First-principles data

TASK predicts that a (010)-cut slab of HgGa2Se2 (approximately 9 Å in thickness, {11-20}-oriented with respect to the parent hexagonal axes) has an ionization potential of 5.24 eV.
LDA predicts that an ultrathin sheet of diphosphorus trisulfide [Pmn21] (1 layer thick) has an ionization potential of 6.13 eV.
r²SCAN predicts that SrCoO6At (11-20) [P312] (slab thickness = 5.2 Å) has an ionization potential of 5.82 eV.
optB88-vdW gives Cu2HgGeS3Te (010) [Cm] (slab thickness = 7.9 Å) an ionization potential of 5.63 eV.
HISS predicts that the (100) surface of Cd5S3Te2 [Imm2] (4.3 Å film) has an ionization potential of 6.59 eV.
LDA predicts that the (101) surface of alpha-TeO2 [P41212] (8.1 Å film) has an ionization potential of 6.31 eV.
r²SCAN predicts that Rb2BaSn2Se4 (100) [C2/m] (slab thickness = 8.1 Å) has an ionization potential of 4.94 eV.
AM05 predicts that an Y-for-Sc substitution in a sheet of scandium(III) iodide (on 1 of 8 sublattice sites) has an ionization potential of 6.12 eV.
LDA predicts that ordered Cd0.5Hg0.5S (100) [Pna21] (slab thickness = 7.2 Å) has an ionization potential of 6.01 eV.
r²SCAN predicts that barium vanadium trisulfide (110) [C2221] (slab thickness = 11.4 Å) (remark: doubtful: the result may have an error that comes from the set-up or the analysis) has an ionization potential of 3.88 eV.
r²SCAN predicts that a sheet of SnAt2 has an ionization potential of 5.70 eV.
HSE06 gives Ag2AlBO4 (100) [I-4] (slab thickness = 7.2 Å) an ionization potential of 6.07 eV.
N12 predicts that MgPbS2 (11-20) [R-3m] (slab thickness = 9.7 Å) has an ionization potential of 4.11 eV.
HSE03 predicts that the (100) surface of SrZnO2 [Pnma] (14.5 Å film) has an ionization potential of 5.79 eV.
HISS+SOC predicts that Sc2Ga3AlN6 (100) [C2/m] (slab thickness = 4.5 Å) has an ionization potential of 3.74 eV.
r2SCAN+D3(BJ)-ATM predicts that Sr2OTe (110) [Cmcm] (slab thickness = 12.2 Å) has an ionization potential of 4.53 eV.
HSE06+D3 gives an ultrathin sheet of Bi2S2Te [R3m] (2-layer) (remark: doubtful) an ionization potential of 6.69 eV.
PBEsol gives an ultrathin sheet of ScBiSb2Se6 (remark: doubtful) an ionization potential of 5.23 eV.
LDA gives AgCu2PSe4 (100) [I-42m] (slab thickness = 11.4 Å) an ionization potential of 5.37 eV.
HSE06 predicts that ordered Mg0.5Cd0.25Zn0.25Se (100) [I-42m] (slab thickness = 14.8 Å) has an ionization potential of 6.64 eV.
MS0 gives the (110) surface of BeZnS2 [I-42d] (5.4 Å film) an ionization potential of 6.61 eV.
PBEsol predicts that the (001) surface of monoclinic LaTaO4 [P21/c] (3.8 Å film) has an ionization potential of 5.97 eV.
LDA gives Ga3N2P (11-20) [P3m1] (slab thickness = 5.1 Å) an ionization potential of 5.41 eV.
HISS+SOC gives LaYCu2O4 (11-20) [P-3m1] (slab thickness = 7.3 Å) an ionization potential of 5.17 eV.
HISS gives the (11-20) surface of Ge2HfTiO6 [R3m] (8.4 Å film) an ionization potential of 4.97 eV.
r²SCAN predicts that trigonal potassium hexahydridosilicate (11-20) (slab thickness = 7.9 Å) has an ionization potential of 3.93 eV.
PBEsol predicts that a Sb-for-Nb substitution in a sheet of niobium oxydibromide (on 1 of 8 sublattice sites) has an ionization potential of 5.44 eV.
HSE06 gives the (010) surface of YAlO3 [Pmc21] (11.3 Å film) an ionization potential of 7.01 eV.
N12-SX predicts that disodium peroxide (110) [Cmce] (slab thickness = 6.4 Å) has an ionization potential of 4.11 eV.
r2SCAN+SOC predicts that YMoN3 (100) [Ama2] (slab thickness = 3.7 Å) has an ionization potential of 4.49 eV.
PBEsol gives the (100) surface of NaAg2Cl3 [I4/mmm] (3.9 Å film) an ionization potential of 5.80 eV.
HSE06 predicts that a (001)-cut slab of Mg2ZnO3 (~13 Å slab cut parallel to {100} of the cubic parent structure, with Cd occupying the outermost Zn sites) has an ionization potential of 3.63 eV.